C3BrN [P2_1/m, monoclinic] (at 3 GPa) was studied in HSE06+D3, where its average electron effective mass equals 0.81 m₀. Within DD-r2SCANH, magnesium orthogermanate (Mg2GeO4) [I-42d, tetragonal] ((001) biaxial strain, ε = -3%) is found to have a computed E_g of 7.0 eV. In the lab, Mg2GeO4 (spinel, Fd-3m) shows an optical gap of 5.1 eV (film, spectroscopic ellipsometry). Within PBEsol, Mg3SnF2 [Cmcm] (at 1 GPa) is found to have a V/N of 16 A^3/atom. Cd3S2Se [C2/c, monoclinic] was studied in HSE06, where its computed E_g^dir equals 0.738 eV. Within LDA, Nb6Pt7 [R-3m, rhombohedral] is found to have a DOS near E_F (about ±0.4 eV) of 0.884 states/eV per atom. Within r2SCAN+rVV10, Cu3Nb2S8 [P-3m1, trigonal] (same cell size and shape as Pd3Nb2S8) is found to have a maximum atom-resolved spin moment of 0.339 μB. Within r2SCAN+D3(BJ)-ATM+SOC, C4H5F3O3 [P-1, triclinic] (at 6 GPa) is found to have a hole effective mass (harmonic mean over directions) of 2.204 m₀. Within PBEsol, Ru2NiAl4 [R-3m, rhombohedral] is found to have a lowest zone-centre optic mode frequency (negative when imaginary) of 94.54 1/cm. Within PBEsol+DMFT, Ca2WTiO6 [C2/m, monoclinic] is found to have a maximum long-time d-shell magnetic moment in the paramagnetic phase of 0.134 μB, a maximum equal-time d-shell moment of 1.302 μB and a quasiparticle mass renormalization of 1.075. Sc2Ir3Sn2 [R3m, rhombohedral] was studied in HSE06, where its DOS near E_F (about ±0.2 eV) equals 0.267 states/eV per atom. Within rSCAN, HfVMo2N4 [P3m1, trigonal] (remark: doubtful: the average over energy may be far from the value at the Fermi level itself, and can even change the other way) is found to have a DOS near E_F (about ±0.2 eV) of 0.446 states/eV per atom. Ru5NiSi6 [C2/m, monoclinic] (uniaxially strained by +2% along [010]) was studied in SCAN+rVV10, where its DOS near E_F (about ±0.4 eV) equals 0.406 states/eV per atom. Within HSE06, rubidium ferrate (Rb2FeO4) [Cmcm, orthorhombic] (magnetic ordering: ferromagnetic) is found to have a total magnetic moment per atom of 0.3 μ_B/atom. Ca2PbCl6 [P-31m, trigonal] (P-31m ordered phase, 33% dissimilar pairs) was studied in r2SCAN+D3(BJ), where its relative energy taking the P-31m atomic ordering with 67% unlike-species pairs as zero equals 3.553 meV per atom. Ru2As3Bi [Pm, monoclinic] was studied in HSE06, where its computed E_g^dir equals 1.017 eV and its median photon energy hν for optical transitions equals 3.509 eV. MgRh4Al3 [Cmmm, orthorhombic] was studied in r²SCAN, where its crystallographic density D_x equals 7.961 g/cc and its mean nearest-neighbor separation equals 2.578 Å. Y3ZrO [Pm-3m, cubic] was studied in SevenNet-l3i5 (machine-learned potential), where its formation enthalpy equals -1.1 eV atom⁻¹. Within PET-MAD-S 1.6 (machine-learned potential), NaCl-type gallium telluride is found to have a shear modulus (VRH average) of 29.07 GPa, a VRH Young's modulus of 74.24 GPa, a C11 of 99.96 GPa, a C12 of 33.11 GPa, a C44 of 26.49 GPa and a Poisson's ratio ν_H in the Hill approximation of 0.277. LiNi2 [Fd-3m, cubic] was studied in OFR2, where its V/N equals 12 A^3/atom. PbSnGePAs [P1] was studied in r2SCAN+rVV10, where its formation enthalpy equals 0.0 eV atom⁻¹. C20H14F4O4 [P-1, triclinic] (at 0.5 GPa) was studied in r2SCAN+D3(BJ) (remark: doubtful: two programs disagree under rVV10), where its lattice constant b equals 10.05 Å. Within PBE0@PBE, MgZn2InGaO6 [Pm, monoclinic] (remark: doubtful: the step to a band edge, which was taken from another method's bands, may not hold here) is found to have a computed E_g of 3.4 eV. Co2Cu3NiAl6 [Pm, monoclinic] was studied in PET-OMat-S (machine-learned potential), where its V/N equals 12 A^3/atom. Na2SeS [P63mc] (-0.8% biaxial strain in the (10-10) plane) was studied in HSE06, where its average electron effective mass equals 0.44 m₀.